adsorbate-free β-Ga₂O₃(010), surface Ga atom (bonded to 5 O; 1.8 Å below the adsorbate-free surface's top heavy atom) beside reacted SiH2Cl2 (split into SiH2 (on O) and 2 × Cl (on Ga)), coverage 0.73 × 10¹⁴ cm⁻²; r²SCAN on r²SCAN+rVV10 geometries (remark: the surface is metastable, as it has a lower form; other products may be lower); Bader effective charge of gallium in the ground state 1.95 e; net Bader charge of the core-ionized gallium atom, core-hole charge included 2.33 e
NbN (P-6m2), interstitial Ga diffusion; DFT (r2SCAN); net atomic charge of Ga from Bader analysis, lowest-energy state 0.37 e; magnetic moment of Ga in the lowest-energy state 0 μ_B; ΔV_rel (ground state) 17.5 Å³; shortest Ga–N interatomic distance in the most stable configuration 1.87 Å; shortest Ga–Nb interatomic distance in the most stable configuration 2.39 Å
hexagonal GaN, P–Ca defect pair (P_N–Ca_Ga), q = +1; DFT (r2SCAN); Bader charge of one Ga atom 2.4 Å from the defect center 1.38 e; Ga Bader charge (mean of 2 atoms, 2.5 Å from defect centre) 1.44 e; Bader charge of one N atom 2.9 Å from the defect center -1.66 e; N Bader charge (mean of 2 atoms, 3.0 Å from defect centre) -1.67 e; Bader charge of one N atom 3.1 Å from the defect center (lower value of the 2 types at that distance) -1.67 e; partial charge q from Bader analysis of one N atom 3.1 Å away from the defect center, the higher in signed value of 2 types there -1.61 e
Mo₂C (Pbcn), interstitial Ga diffusion, a < c < b; DFT (r2SCAN); net atomic charge of Ga from Bader analysis, lowest-energy state -0.10 e; magnetic moment of Ga in the lowest-energy state 0 μ_B; ΔV_rel (ground state) 15.2 Å³; shortest Ga–C interatomic distance in the most stable configuration 2.36 Å; shortest Ga–Mo interatomic distance in the most stable configuration 2.37 Å
zinc-blende GaP (F-43m), Si on P's site, charge -1; DFT (r2SCAN); Ga Bader charge (mean of 4 atoms, 2.3 Å from defect centre) 0.56 e; P Bader charge (mean of 11 atoms, 3.9 Å from defect centre) -0.80 e
zinc-blende GaAs (F-43m), Ga on As's site next to O on As's site, charge +1, atom: Ga with 4 Ga at 2.38 to 2.65 Å, part of the defect; DFT (r2SCAN) (remark: the ground state's spin is unsure); ground-state partial charge on gallium from Bader analysis 0.00 e
extra Ga atom in low-density amorphous SiO₂, total cell charge +2, mean over cells of the lowest-energy site; DFT (r2SCAN) (remark: the glass is a bond-switching model); net atomic charge of Ga from Bader analysis 1.43 e; total magnetic moment 1 μ_B
bare W(110), Ga atom (in C2H6Ga; bonded to 2 C, and to 4 W of the surface) of the adsorbed product of the step GaMe3 → GaMe2* + Me*, coverage 0.88 per nm²; r²SCAN on r²SCAN+rVV10 geometries (remark: the product may have lower forms); Bader effective charge of gallium in the ground state 0.52 e; net Bader charge of the core-ionized gallium atom, core-hole charge included 0.41 e; screening electrons gained by the adsorbate with the core hole (Bader count, which overstates charge transfer) 1.03